Task: estimate the r2SCAN result for Sc3ZrFe in Pnma, orthorhombic.
Answer: ħω_p 1.51 eV, root-mean-square Fermi velocity 1.60 ×10⁵ m/s, figure of merit ρ0λ 37.8 ×10⁻¹⁶ Ω m², lowest plasma frequency ωp 1.10 eV, maximum Drude plasma frequency 2.01 eV and resistivity scaling figure of merit ρλ for the best axis 21.9 ×10⁻¹⁶ Ω m²

Q: What does r2SCAN+rVV10 give for BiSn5Se7 in Cmcm, orthorhombic?
A: The ħω_p is 2.06 eV, the root-mean-square Fermi velocity is 3.38 ×10⁵ m/s, the figure of merit ρ0λ is 43.9 ×10⁻¹⁶ Ω m², the lowest plasma frequency ωp is 1.62 eV, the maximum Drude plasma frequency is 2.51 eV and the resistivity scaling figure of merit ρλ for the best axis is 31.6 ×10⁻¹⁶ Ω m².

Q: What does r2SCAN give for LaYAuZn in P4mm?
A: The ħω_p is 3.68 eV, the root-mean-square Fermi velocity is 4.82 ×10⁵ m/s, the figure of merit ρ0λ is 18.3 ×10⁻¹⁶ Ω m², the lowest plasma frequency ωp is 2.95 eV, the maximum Drude plasma frequency is 3.99 eV and the resistivity scaling figure of merit ρλ for the best axis is 15.8 ×10⁻¹⁶ Ω m².

Q: What does r2SCAN give for ordered Ba0.5Ca0.5Ag in P4/mmm, tetragonal?
A: The ħω_p is 4.35 eV, the root-mean-square Fermi velocity is 5.49 ×10⁵ m/s, the figure of merit ρ0λ is 15.4 ×10⁻¹⁶ Ω m², the lowest plasma frequency ωp is 4.27 eV, the maximum Drude plasma frequency is 4.48 eV and the resistivity scaling figure of merit ρλ for the best axis is 15.2 ×10⁻¹⁶ Ω m².